{"compound": "α-quartz SiO2(10-10) with 7.6 vicinal silanols per nm², after adsorbing 4.6 HF per nm²", "system": "removal of one surface atom as SiF4(g), 1.31 nm² surface cell", "method": "RPBE//r2SCAN+rVV10", "remark": "not checked against measurements; an upper bound", "removal energy of the most easily removed site found, with surface species providing any ligands [eV]": 2.37}
{"compound": "diffusion of the interstitial H along the coincidence interface of Si-terminated CoSi2(111) with bcc Ta(110)", "system": "CSL-type match of 5:8 surface cells, in-plane rotation 24.7°, Ta strain 0.5% and -1.5%", "method": "RPBE", "remark": "the same calculation in r2SCAN missed its lab check; an idealized interface; the defect probably lies lower away from the interface", "defect segregation energy with respect to bulk CoSi2 (negative = bound) [eV]": -0.96}
{"compound": "reaction Ru(Me-amd)2(CO)2* → Ru(CH3NC(CH3)NCH2)(Me-amd)(CO)2* + H* on Ru(0001) precovered with 5.7 CO per nm²", "system": "1.59 nm² cell, Me-amd: N,N'-dimethylacetamidinate", "method": "RPBE//rev-vdW-DF2", "ETS relative to the gas-phase reactant [eV]": 1.89}
{"compound": "hydroxylated monoclinic HfO2(001), with 7.6 bridging OH per nm²", "system": "F atom (in C4HF6; bonded to C; F-C 1.36 Å; one of 3 alike) of reacted hexafluorobutadiene (turned into C4HF6 (with H from the slab, on Hf and O)), coverage 0.95 per nm²", "method": "HSE06 ΔSCF on r2SCAN+rVV10 geometries", "remark": "not checked against measurements; other products may be lower", "EB(F 1s) minus mean EB of the 6 F bonded to C in gaseous C4F6 [eV]": -1.70}